{"compound": "Ga3AlAsSb3", "space_group": "P3m1", "system": "-3% uniaxial strain along [11-20]", "method": "r²SCAN", "remark": "without LO-TO splitting", "highest zone-center phonon frequency [cm-1]": 337}
{"compound": "LaNiSiN", "space_group": "P4/nmm", "method": "r²SCAN", "remark": "without LO-TO splitting", "highest zone-center phonon frequency [cm-1]": 739}
{"compound": "NbRu2", "space_group": "Fd-3m", "method": "SG4", "remark": "without LO-TO splitting", "highest zone-center phonon frequency [cm-1]": 313}
{"compound": "Ti2NiAl3", "space_group": "R-3m", "system": "in the Ti2PdAl3 lattice", "method": "HSE06", "remark": "doubtful: a missing or small moment may come from starting with too little spin, or none; without LO-TO splitting", "highest zone-center phonon frequency [cm-1]": 495}
{"compound": "Cd2Mg3S2Te3", "space_group": "R3m", "method": "PET-OMAD-S+D3(BJ) (machine-learned potential)", "remark": "without LO-TO splitting", "highest zone-center phonon frequency [cm-1]": 307}
{"compound": "CdZn3Se2Te2", "space_group": "Cm", "system": "(001) in-plane biaxial strain of +3.6%", "method": "HSE06", "remark": "without LO-TO splitting", "highest zone-center phonon frequency [cm-1]": 192}
{"compound": "CsSiO6I", "space_group": "P312", "method": "SevenNet-0 (machine-learned potential)", "remark": "without LO-TO splitting", "highest zone-center phonon frequency [cm-1]": 724}
{"compound": "SnGe", "space_group": "P3m1", "system": "(11-20) in-plane biaxial strain of +0.75%", "method": "r²SCAN", "remark": "without LO-TO splitting", "highest zone-center phonon frequency [cm-1]": 250}
{"compound": "CdHg6Se5Te2", "space_group": "R3m", "method": "r²SCAN", "remark": "without LO-TO splitting", "highest zone-center phonon frequency [cm-1]": 186}
{"compound": "NaCaLuH6", "space_group": "P-6", "method": "HSE06", "remark": "without LO-TO splitting", "highest zone-center phonon frequency [cm-1]": 1241}
{"compound": "BaB2PbO6", "space_group": "R-3", "system": "(10-10) in-plane biaxial strain of +2%", "method": "r²SCAN", "remark": "without LO-TO splitting", "highest zone-center phonon frequency [cm-1]": 1205}
{"compound": "Ag2TeI6", "space_group": "R-3", "method": "r2SCAN+D3(BJ)", "remark": "without LO-TO splitting", "highest zone-center phonon frequency [cm-1]": 152}
{"compound": "CdSiF6", "space_group": "Fm-3m", "method": "r²SCAN", "remark": "without LO-TO splitting", "highest zone-center phonon frequency [cm-1]": 725}
{"compound": "AlB7N8", "space_group": "P3m1", "system": "(0001) in-plane biaxial strain of +0.5%", "method": "r²SCAN", "remark": "without LO-TO splitting", "highest zone-center phonon frequency [cm-1]": 1276}
{"compound": "Zr3N2S", "space_group": "P6_3/mmc", "method": "PBEsol", "remark": "without LO-TO splitting", "highest zone-center phonon frequency [cm-1]": 511}
{"compound": "Au2In", "space_group": "I4/mmm", "method": "PET-OMAD-S (machine-learned potential)", "remark": "without LO-TO splitting", "highest zone-center phonon frequency [cm-1]": 152}